Computed values

At the optB88-vdW level, MnCo2Ir2ZnGa2 (P4mm) shows a calculated Eg of 0.0 eV.
At the r²SCAN+rVV10 level, intermetallic Ca2PdGa3Al4 (P-4m2) shows a volume per atom of 19 A^3/atom.
At the r2SCAN level, Mn2Pd4InAs (R-3m) shows a magnetic moment of 1.1 μ_B/atom.
According to r2SCAN, BaPb2 (Pnma) (remark: doubtful: the gap is so narrow that the bands may be crossed or inverted) has a calculated Eg of 0.0 eV.
At the r²SCAN+D3(BJ) level, C6I6 (P21/c) shows a me* of 0.65 mₑ.
According to PBEsol, Li2CdSiSe2Te2 (Fmm2) (remark: doubtful) has a static dielectric constant of 10.
At the PBEsol level, Gd3In5O12 (gadolinium indium oxide) (Ia-3d) shows a Voigt–Reuss–Hill shear modulus of 53.45 GPa, a Young's modulus (Voigt–Reuss–Hill average) of 141.9 GPa, an elastic tensor component C11 of 204.8 GPa, an elastic tensor component C12 of 102.7 GPa, an elastic tensor component C44 of 55.12 GPa and a highest spin magnetic moment among all atomic sites of 6.897 μB.
According to r2SCAN, ordered Cd0.375Mg0.625Te (R3m) has a calculated density of 4.478 g/cc, a mean nearest-neighbour distance of 2.806 Å, a lattice constant a of 4.598 Å, a c-axis lattice parameter of 89.91 Å and a Mg-site bond length averaged over the 4 nearest neighbours of 2.802 Å.